{"compound": "NbWCN", "space_group": "Amm2", "method": "r²SCAN+SOC", "volume per atom [Å³ per atom]": 11}
{"compound": "Sc₂InAlN₄", "space_group": "#166", "system": "-1.5% biaxial strain in the (0001) plane", "method": "PBEsol", "volume per atom [Å³ per atom]": 11}
{"compound": "Y₃Tl₃ZrTe₈", "space_group": "#166", "method": "r2SCAN", "calculated energy band gap [eV]": 0.5}
{"compound": "HfZr₃Al₄", "space_group": "#8", "method": "HSE06", "density of states within about 0.2 eV of the Fermi energy [states/eV per atom]": 0.448}
{"compound": "ZnPbBi₂", "space_group": "#122", "method": "PET-OMat-S (machine-learned potential)", "wavenumber of the lowest-lying optical phonon at the Brillouin zone centre (negative if imaginary) [cm^-1]": 25.87}
{"compound": "Pb₂CGe", "space_group": "#186", "method": "r2SCAN", "E_form [eV/atom]": 1.0}
{"compound": "WRh3", "space_group": "P63/mmc", "method": "SevenNet-0 (machine-learned potential)", "wavenumber of the lowest-lying optical phonon at the Brillouin zone centre (negative if imaginary) [cm^-1]": 67.04}
{"compound": "wurtzite ZnO", "space_group": "P63mc", "system": "-3% biaxial strain in the (10-10) plane", "method": "Tersoff (force field)", "E(ε) − E(0) [meV/atom]": 10.08, "direction-averaged in-plane stress σip (positive for tension) [GPa]": -3.883}
{"compound": "AlIn₃Ge₂S₂", "space_group": "#5", "method": "GW (G0W0@HSE06)", "calculated smallest direct gap [eV]": 1.278}
{"compound": "CaIn₂O₄", "space_group": "#63", "method": "MACE-MPA-0 (machine-learned potential)", "E_form [eV/atom]": -2.1}
{"compound": "RhCu₃", "space_group": "#47", "method": "PET-OMat-S (machine-learned potential)", "E_form [eV/atom]": 0.1}
{"compound": "B₄N₃P", "space_group": "#8", "system": "-1.5% biaxial strain in the (001) plane, other dimensions held", "method": "evGW0@r²SCAN", "calculated energy band gap [eV]": 1.8}
{"compound": "BeCd3Se2Te2", "space_group": "Pmm2", "method": "PET-OMat-S+D3(BJ) (machine-learned potential)", "Hill shear modulus [GPa]": 15.84, "VRH Young's modulus [GPa]": 42.96, "νH": 0.356, "longitudinal sound velocity vl (polycrystalline) [km/s]": 3.556, "polycrystalline transverse sound velocity [km/s]": 1.681, "elastic Debye temperature θD [K]": 185.2}
{"compound": "Ga₂SiSe", "space_group": "#122", "system": "+0.5% biaxial strain in the (100) plane", "method": "r²SCAN+D3(BJ)", "mean high-frequency relative permittivity": 11.08, "orientationally averaged refractive index in the long-wavelength limit": 3.329}
{"compound": "MgCdZn₂Te₄", "space_group": "#111", "method": "evGW0@r²SCAN", "calculated smallest direct gap [eV]": 2.502}
{"compound": "N₄S₅", "space_group": "#4", "method": "vdW-DF-C09", "remark": "doubtful: it includes the strain energy of another functional's geometry", "E_form [eV/atom]": 0.3}